Simulation summary

WC predicts that neutral V$_{\mathrm{Hf}}$ in Hf$_{2}$CSe MAX phase (32 atoms per supercell) has an electronic density of states near the Fermi level (within about 0.4 eV) of 0.231 states/eV per atom.